ωB97X-D3(BJ) run on gaseous Ru(MeCp)(dmpd)⁻, doublet, rearranged, anion of: (2,4-dimethylpentadienyl)(methylcyclopentadienyl)ruthenium (remark: the ion is at best metastable) finished: ZPE = 7.341 eV
rev-vdW-DF2 run on VF3 (R-3c, No. 167) (remark: not checked against measurements; open d shells are described poorly without a U) finished: harmonic ΔG of formation from V(s) + F2(g) at 200 °C and 1 bar F2 = -2.648 eV atom⁻¹, harmonic ΔG of formation from V(s) + F2(g) at 300 °C and 1 bar F2 = -2.586 eV atom⁻¹, harmonic ΔG of formation from V(s) + F2(g) at 400 °C and 1 bar F2 = -2.525 eV atom⁻¹
PBEsol run on N on O's site in a stack of amorphous Ta2O5 between TiN(001) electrodes, 2.1 Å from the electrode's outer plane at interface 1, at a site bonded to 2 Ta + 1 Ti, 8.6×10¹³ per cm² (remark: one site in one model; not checked against measurements) finished: formation energy with EF at the electrode Fermi level, relative to N2 and O2 molecules = 2.64 eV
transition-state theory on optB88-vdW//r2SCAN+rVV10 run on bare Mo(110) surface, Mo(CO)6 adsorbed on a full inhibitor layer of 2,2,6,6-tetramethyl-3,5-heptanedione (enol) (bound by Hthd → C11H19O2* + ½ H2; 1.3 per nm²), less one molecule per cell,, surface cell area 1.54 nm², p = 10 Pa (remark: not checked against measurements; the adsorbed molecule has taken so much charge that it has all but reacted; with estimated vibrations) finished: log10(equilibrium coverage) of the molecularly adsorbed species at 250 °C, as a fraction of sites and with reactions neglected = 0.0
transition-state theory on r2SCAN+rVV10 run on amorphous SiO2 with 4.1 OH/nm², reaction O-H* + MoO2Cl2 → O-MoO2Cl* + HCl at a full inhibitor layer of butanoic acid (bound by nPrCOOH + OH* → C4H7O2* + H2O; 3.4 per nm²), less one molecule per cell,, surface cell area 1.45 nm², p = 10 Pa (remark: not checked against measurements; one patch of a glass that a learned potential made; the slab has a lower form; with estimated vibrations) finished: log10(net TOF / s⁻¹) at 250 °C, without competing reactions = 2.8, log10(net TOF / s⁻¹) at 400 °C, without competing reactions = 2.0, log10(net TOF / s⁻¹) at 550 °C, without competing reactions = 1.5
r2SCAN run on β-Ga2O3 (space group C2/m) doped with 3.2×10²¹ cm⁻³ Ge (8.33% substitution on the Ga sublattice), dopants: neutral and periodic, site neighbors: 4 O, lattice: undoped r2SCAN, site symmetry: m, SOC: off (remark: the same calculation in HSE06 missed its lab check; another form is close in energy, and other methods may prefer it) finished: calculated doping-induced band gap change between the host-like band edges = -0.292 eV
ωB97M-V//ωB97X-D3(BJ) run on gaseous W(NH3), name: amminetungsten finished: W 6s contribution to the orbital from which the electron is removed in vertical ionisation = 86 %, W 5d contribution to the orbital from which the electron is removed in vertical ionisation = 6 %, r.m.s. radius of the orbital that loses an electron on vertical ionisation = 2.1 angstrom
RPBE//r2SCAN+rVV10 run on (001)-(2×1) surface of Si with a Ge surface layer one atom thick, clean away from the reaction site, reaction C(CH3)3* → H* + CH2C(CH3)2(g) (β-hydride elimination; the group's β H atom goes to a surface Ge atom that is two bonds from its site) at the two atoms of one dimer (Ge-C(CH3)3 and Ge-H), 2.36 nm² surface cell (remark: not checked against measurements; a spin crossing wasn't calculated; a state with two lone dangling bonds may have a lower, spin-polarized form) finished: energy barrier = 1.87 eV, reverse barrier from the adsorbed products = 0.98 eV, overall energy barrier including desorption (largest rise from any state to a later one) = 1.87 eV
r2SCAN+rVV10 run on S-site Sn in free-standing 2H-WS2 single layer (remark: not checked against measurements) finished: formation energy when neutral (from α-Sn and α-S) = 3.48 eV
scalar-relativistic CCSD(T) run on isolated Ge⁰–Rb⁰ atom pair, spin treatment: unrestricted, state: lowest found (remark: unlike r2SCAN's) finished: number of excess majority-spin electrons at a distance of 0.5 Å = 1, number of excess majority-spin electrons at a distance of 0.7 Å = 1, number of excess majority-spin electrons at a distance of 2.2 Å = 1
HSE06 (relaxed in HSE06) run on peroxo species hosting self-trapped holes (charge state +2) in amorphous In-Ga-Zn-O (cation composition 2:1:1), in the few-Å vicinity of a VBM O atom, initially threefold coordinated (Ga 1.84 Å, Zn 1.87 Å, Zn 1.89 Å) (remark: a learned potential made the glass; not checked against measurements, and a related check on crystals missed; one site in one model) finished: effective electron correlation energy (U) = -0.35 eV
DD-PBE0 on HSE06 geometries run on HfO2 (Pca2_1, No. 29), interstitial H adjacent to an O self-interstitial, charge 0, spin 1/2, about C1 symmetry, nucleus: O with 1 O at 2.05 Å and 3 Hf at 2.09 to 2.22 Å, 2.05 Å from the atom with the most spin (remark: this charge is never the stable one; the electron may be partly the host's own) finished: isotropic hyperfine interaction with the oxygen-17 nucleus = -61.0 MHz, axial component of the ¹⁷O hyperfine tensor, (A∥ − A_iso)/2 = -68.8 MHz, nuclear quadrupole coupling constant of ¹⁷O = -5.52 MHz, integrated spin magnetization in the atom's Voronoi volume = 0.417 electrons
HSE06+D3(BJ)//r2SCAN+rVV10 run on a single Rh adatom on bare MgO(100) (remark: the same calculation in r2SCAN+rVV10 missed its lab check on metal adatoms) finished: E_ads (vs. isolated atom, negative = bound) = -1.468 eV
transition-state theory on rev-vdW-DF2//r2SCAN+rVV10 run on bare W(110) surface, reaction MoOCl4 → MoOCl3* + Cl* at a full inhibitor layer of (dimethylamino)trimethylsilane (bound by SiMe3(NMe2) → SiC5H14N* + ½ H2; 2.0 per nm²), surface cell area 1.48 nm², p = 10 Pa (remark: not checked against measurements; other bonds change too; the inhibitors move aside, over an unknown barrier; with estimated vibrations) finished: log kb (base 10, backward reaction, s⁻¹) at 400 °C = 8.3
ωB97X-D3(BJ) run on the transition state of the gas-phase ligand exchange Pt(CH3)2(cod) + Si2H6 → PtH(CH3)(cod) + CH3SiH2SiH3, singlet path, step 2 of 2; cod: 1,5-cyclooctadiene finished: Pt-C internuclear distance for the bond broken in going from reactants to products = 2.30 angstrom, Mayer bond index of the Pt-C bond that the reaction cleaves = 0.33, Si-H internuclear distance for the bond broken in going from reactants to products = 3.53 angstrom, Mayer bond index of the Si-H bond that the reaction cleaves = 0.00, Pt–H distance (bond formed in the reaction) = 1.57 angstrom, Mayer bond order (MBO) of the Pt–H bond created during the reaction = 0.86
HSE06 run on O vacancy with 2 N in place of 2 O beside it near the interface of amorphous HfO2 on amorphous InGa3Zn2O8, in the amorphous HfO2, 0.2 Å away from interface 1 (remark: one site in one model) finished: net magnetic moment (spin only) in charge state +1 = 1 Bohr magnetons, largest Hirshfeld atomic magnetic moment, on N, in charge state +1 = 0.75 Bohr magnetons
optB88-vdW//rev-vdW-DF2 run on the reaction C2H4* → 2 CH2* on Si-terminated MnP-type RhSi(011) (axes b < a < c) (remark: the same calculation in rev-vdW-DF2 missed its lab check) finished: forward barrier Ea,fwd, referenced to the adsorbed reactant = 1.76 eV, saddle-point energy with respect to the gaseous reactant = 0.69 eV
r2SCAN+rVV10 run on AlMe3 adsorbed on AlN(10-10), with one F on each top Al and one H on each top N, not dissociated, surface concentration 1.08E14 cm-2 (remark: not checked against measurements) finished: E_ads (vs. ½ Al2Me6) = -0.40 eV
HSE06 run on bixbyite In2O3 (Ia-3, No. 206), substitutional Ba on the In site, site 8a, first coordination shell 6 × O, average site–O distance 2.18 Å (remark: a lower state may be missing; the host's gap may be too narrow; not checked against measurements) finished: (3+/0) CTL above the VBM = 0.55 eV, (3+/0) CTL below the CBM = 2.05 eV, (0/-) CTL above the VBM = 0.75 eV, (0/-) CTL below the CBM = 1.85 eV
HSE06 ΔSCF on r2SCAN geometries run on wurtzite ZnO, substitutional Ge on the Zn site, charge +2, atom: O with 1 Ge at 1.79 Å and 3 Zn at 2.11 to 2.13 Å, 1.8 Å from the defect (remark: such values missed their lab check) finished: O 1s core-electron binding energy shift (ΔCEBE) relative to the pristine lattice = 2.19 eV
ωB97M-V//r2SCAN+rVV10 run on Ga2Cl6 adsorbed on the hydroxylated (0001) surface of α-Al2O3, with 15.3 bridging OH groups per nm², coverage 0.73 per nm², reacted: split into 2 × GaCl3 (on O), 2 Ga-Cl bonds opened (remark: not checked against measurements; other products may be lower) finished: adsorption energy with surface reaction, referenced to the gas-phase molecule (exothermic negative) = -2.83 eV
r2SCAN-D4//ωB97X-D3(BJ) run on gas-phase dissociative electron attachment e⁻ + iPrOH → CH3CH(CH2)OH⁻ + H, parent molecule: isopropanol (remark: not checked against measurements) finished: thermodynamic energy threshold E_thr at 0 K = 3.65 eV
rev-vdW-DF2 run on SiBr/TiSi2(021) adsorption system (C49 phase, Si outermost layer, axes ordered a < c < b) finished: shortest Si(adsorbate)–Si(surface) bond length = 2.51 angstrom, closest Si(ads)–Ti(surf) contact = 2.68 angstrom, length of the Si–Br bond in the adsorbed state = 2.26 angstrom
B2GP-PLYP-D3(BJ)//ωB97X-D3(BJ) run on gas-phase dissociative electron attachment e⁻ + Pd(PMe3) → Pd⁻ + PMe3 (remark: not checked against measurements) finished: thermodynamic energy threshold E_thr at 0 K = 1.78 eV
r2SCAN ΔSCF run on amorphous In-Ga-Zn-O (In:Ga:Zn = 1:3:6), Zn atom (with a share of the trapped electrons; neighbours O at 2.00, 2.11 and 2.21 Å; nearest metal Zn at 2.50 Å; 1.53 Å from the defect) at an O vacancy (charge 0; the missing O was bonded to 1 Ga and 3 Zn; nearest metals Zn at 1.5 Å, Zn at 1.6 Å, Zn at 1.9 Å, Ga at 2.6 Å and Zn at 3.1 Å) (remark: not checked against measurements; a learned potential made the glass; includes a lasting rearrangement of the glass) finished: ΔEB(Zn 2p) with respect to the pristine-film Zn average = 0.32 eV
HSE06 run on H interstitial near SiO2 on polar-face 4H-SiC, 4.1 Å into the amorphous SiO2 from interface 2, the C face, (000-1), of 4H-SiC against SiO2, bonded to 1 O at charge +1, bonded to 1 Si at charge -1 (remark: one site in one model; a metastable level; this method missed its lab check) finished: thermodynamic transition level ε(+1/0) relative to the 4H-SiC valence band maximum = 3.09 eV, depth of the +1/0 charge transition level below the conduction band edge of 4H-SiC = 0.04 eV, (+1/0) charge transition level above the VBM of amorphous SiO2 = 5.29 eV, conduction band minimum of amorphous SiO2 minus the (+1/0) charge transition level = 2.18 eV, thermodynamic transition level ε(0/-1) relative to the 4H-SiC valence band maximum = 2.16 eV, depth of the 0/-1 charge transition level below the conduction band edge of 4H-SiC = 0.97 eV
HSE06 on r2SCAN+rVV10 geometries run on calcium-substituted zincblende AlN with a cation-site dopant fraction of 18.8% balanced by vacancies at 6.25% of the nitrogen positions, σ = 0, single SQS configuration, Al39Ca9N45 (remark: this method missed its lab check) finished: calculated energy gap (counting any defect levels) = 2.2 eV
r2SCAN run on Ru_Al at the Σ5 (310)[001] STGB in L1₂ Al3Sc, replacing aluminum 1.2 Å from the grain-boundary plane, one solute atom for every 1.06 nm² (remark: not checked against measurements) finished: impurity segregation energy with respect to a substitutional lattice site in bulk Al3Sc (negative if bound) = -0.57 eV
PBEsol + Boltzmann transport with a constant mean free path run on Ir6Sn5B2 (P-62m, No. 189), after r2SCAN structural relaxation (remark: not checked against measurements) finished: orbital contribution to the transverse MR ratio (3-axis avg., B·λ = 100 T·nm) = 3.4 %, orbital contribution to the transverse MR ratio (3-axis avg., B·λ = 1000 T·nm) = 98 %, ordinary (orbital) longitudinal magnetoresistance averaged over three axes at a field–mean-free-path product of 100 T nm = 1.9 %, ordinary (orbital) longitudinal magnetoresistance averaged over three axes at a field–mean-free-path product of 1000 T nm = 31 %
PW6B95-D3(BJ)//ωB97X-D3(BJ) run on gas-phase reaction SiH4 + HI → SiH3I + H2 (remark: the same calculation in ωB97M-V missed its lab check on activation energies) finished: enthalpy of the singlet transition state relative to the separated reactants at 298 K = 148.6 kJ mol⁻¹
r2SCAN+rVV10 run on Ru(0001), with a full layer of H in fcc hollows finished: work function = 5.1 eV
LAK on r2SCAN geometries run on amorphous In-Ga-Zn-O (In:Ga:Zn = 2:1:2), Zn atom (bonded to 5 O; to 4 O without the defect; 3.09 Å from the defect) at an O vacancy (charge 0; the missing O was bonded to 2 In, 1 Ga and 1 Zn; nearest metals Zn at 1.5 Å, In at 1.9 Å, Ga at 2.5 Å, In at 2.6 Å and Zn at 3.1 Å) (remark: such values missed their lab check; a learned potential made the glass) finished: ⁶⁷Zn C_Q = 17.4 MHz